Calculated properties

Task: estimate the ωB97X-D3(BJ) result for gaseous Y(NH2)(NEtMe)2⁺ (doublet, rearranged, cation of: amidobis(ethylmethylamido)yttrium).
Answer: ZPE correction 6.623 eV

Q: What does ωB97X-D3(BJ) give for gaseous MoO2(NH2)(iPr-amd)⁻ (doublet, anion of: amido(N,N'-diisopropylacetamidinato)dioxomolybdenum)?
A: The ZPE correction is 7.497 eV.

Q: What does ωB97X-D3(BJ) give for gaseous SnCl3(hfac)⁻ (doublet, anion of: trichloro(hexafluoroacetylacetonato)tin)?
A: The ZPE correction is 1.887 eV.

Task: estimate the ωB97X-D3(BJ) result for gaseous MnCp(CO)(N2) (name: carbonyl(cyclopentadienyl)(dinitrogen)manganese) (remark: a ground state's spin is unsure).
Answer: ZPE correction 2.763 eV

Q: What does ωB97X-D3(BJ) give for gaseous TeCl(NEt2)⁺ (doublet, cation of: chloro(diethylamido)tellurium) (remark: the ion is at best metastable)?
A: The ZPE correction is 3.840 eV.

Q: What does ωB97X-D3(BJ) give for gaseous LaCp2Br⁺ (doublet, cation of: bromobis(cyclopentadienyl)lanthanum)?
A: The ZPE correction is 4.569 eV.

Q: What does ωB97X-D3(BJ) give for gaseous BCl2(hfac)⁻ (doublet, anion of: dichloro(hexafluoroacetylacetonato)borane)?
A: The ZPE correction is 2.000 eV.

Q: What does ωB97X-D3(BJ) give for gaseous La(NHMe)3⁺ (doublet, rearranged, cation of: tris(methylamido)lanthanum)?
A: The ZPE correction is 4.300 eV.

Q: What does ωB97X-D3(BJ) give for gaseous CoCp(PF3)⁻ (doublet, anion of: (cyclopentadienyl)(trifluorophosphine)cobalt)?
A: The ZPE correction is 2.524 eV.

Q: What does ωB97X-D3(BJ) give for gaseous NiF(iPr-amd)⁺ (quartet, cation of: (N,N'-diisopropylacetamidinato)fluoronickel) (remark: a ground state's spin is unsure)?
A: The ZPE correction is 6.721 eV.

Task: estimate the ωB97X-D3(BJ) result for gaseous Sb(SiMe3)Cl2⁺ (doublet, cation of: dichloro(trimethylsilyl)antimony).
Answer: ZPE correction 3.109 eV

Q: What does ωB97X-D3(BJ) give for gaseous Pd(OH)(dmap)⁻ (doublet, anion of: (1-dimethylamino-2-propoxo)(hydroxo)palladium)?
A: The ZPE correction is 4.990 eV.